V2OF5 (#5) was studied in r2SCAN+U shifted to the HSE06 gap, where its long-wavelength index of refraction equals 1.83, its high-frequency relative permittivity equals 3.35, its n at 589 nm equals 1.95, its Δn (long-wavelength limit) equals 0.312, its birefringence Δn at 589 nm equals 0.408 and its Abbe number Vd equals 6.8.

Ba2AmTiO6 (Fm-3m) was studied in r2SCAN shifted to the HSE06 gap, where its long-wavelength index of refraction equals 2.17, its high-frequency relative permittivity equals 4.72, its n at 589 nm equals 2.25, its Abbe number Vd equals 19, its direct absorption onset at α = 1 μm⁻¹ equals 2.92 eV and its calculated absorption onset relative to the band gap equals 0.27 eV.